Calculated properties

Compound  Symmetry  Theory  Result
LaUPu2O8  Pmmm  r2SCAN  states at Fermi level with spin-orbit coupling 0.37 per eV per atom
Mn$_2$Pd$_3$Au$_4$  C2/m, #12  r2SCAN  states at Fermi level with spin-orbit coupling 0.29 per eV per atom
Pt$_2$Bi$_3$Te  P2$_1$, #4  r2SCAN+rVV10  states at Fermi level with spin-orbit coupling 0.43 per eV per atom
VMnCoIr  Pmmm  r2SCAN  states at Fermi level with spin-orbit coupling 0.49 per eV per atom; cohesive energy with spin-orbit coupling 5.05 eV/atom
Hf2PtAu  P21/m  r2SCAN  states at Fermi level with spin-orbit coupling 0.59 per eV per atom
NpRu$_2$Si$_2$  I4/mmm, #139  r2SCAN  states at Fermi level with spin-orbit coupling 0.51 per eV per atom
Hf$_4$C$_2$TeSe  P$\bar{6}$m2, #187  r2SCAN  states at Fermi level with spin-orbit coupling 0.17 per eV per atom
CsTl$_2$NpBr$_8$  P2/m, #10  r2SCAN+rVV10  states at Fermi level with spin-orbit coupling 0.27 per eV per atom
Fe2Co2NiIrGa2  P-4m2  r2SCAN  states at Fermi level with spin-orbit coupling 0.35 per eV per atom
K$_3$Na$_2$TeO$_6$  C2/m, #12  r2SCAN  states at Fermi level with spin-orbit coupling 0.81 per eV per atom
Yb5Ge4  Pnma  r2SCAN  states at Fermi level with spin-orbit coupling 3.73 per eV per atom
Ca4Ag2Au  R-3m  r2SCAN  states at Fermi level with spin-orbit coupling 0.77 per eV per atom
La$_2$Mg$_4$PdPt  Amm2, #38  r2SCAN  states at Fermi level with spin-orbit coupling 0.51 per eV per atom
KTl$_3$Mn$_2$Cl$_9$  P$\bar{3}$m1, #164  r2SCAN+U+rVV10  states at Fermi level with spin-orbit coupling 0.15 per eV per atom
AuSc$_4$Se$_2$S  P2/m, #10  r2SCAN  states at Fermi level with spin-orbit coupling 0.55 per eV per atom
HfTaAu  P4/nmm, #129  r2SCAN  states at Fermi level with spin-orbit coupling 0.75 per eV per atom
TaGa2Al  I-4m2  r2SCAN  states at Fermi level with spin-orbit coupling 0.12 per eV per atom
Y$_4$ScTe$_5$  I4/mmm, #139  r2SCAN+rVV10  states at Fermi level with spin-orbit coupling 0.46 per eV per atom
BaAu$_{10}$Al$_2$  Fmmm, #69  r2SCAN  states at Fermi level with spin-orbit coupling 0.24 per eV per atom
MgHfTa  Cmme, #67  r2SCAN  states at Fermi level with spin-orbit coupling 0.92 per eV per atom; cohesive energy with spin-orbit coupling 5.00 eV/atom
Tl$_2$U$_2$HfTe$_6$  C2/m, #12  r2SCAN+rVV10  states at Fermi level with spin-orbit coupling 0.12 per eV per atom
Ba4SrAl5Sn  P-6m2  r2SCAN  states at Fermi level with spin-orbit coupling 0.24 per eV per atom
MgHf2ZrIr4  R-3m  r2SCAN  states at Fermi level with spin-orbit coupling 0.66 per eV per atom; cohesive energy with spin-orbit coupling 6.49 eV/atom
Y$_4$Au$_3$Si  Pmm2, #25  r2SCAN  states at Fermi level with spin-orbit coupling 0.57 per eV per atom
Ca5Bi  Cmmm  r2SCAN  states at Fermi level with spin-orbit coupling 0.64 per eV per atom
Ba$_2$Pt$_2$Ag  Immm, #71  r2SCAN  states at Fermi level with spin-orbit coupling 0.35 per eV per atom
PtAl$_4$Si  R$\bar{3}$m, #166  r2SCAN  states at Fermi level with spin-orbit coupling 0.29 per eV per atom; cohesive energy with spin-orbit coupling 4.52 eV/atom
HfTi$_2$Si$_2$  P4/mbm, #127  r2SCAN  states at Fermi level with spin-orbit coupling 0.73 per eV per atom; cohesive energy with spin-orbit coupling 5.70 eV/atom
Ti$_5$TaN$_6$  C2/m, #12  r2SCAN  states at Fermi level with spin-orbit coupling 0.43 per eV per atom; cohesive energy with spin-orbit coupling 6.76 eV/atom
Ba$_2$SrPt$_4$Sn$_3$  P$\bar{4}$m2, #115  r2SCAN  states at Fermi level with spin-orbit coupling 0.53 per eV per atom
IrPd$_5$  P$\bar{6}$m2, #187  r2SCAN  states at Fermi level with spin-orbit coupling 1.41 per eV per atom
La$_2$Sc$_2$Bi$_2$P  I4/mmm, #139  r2SCAN+rVV10  states at Fermi level with spin-orbit coupling 0.79 per eV per atom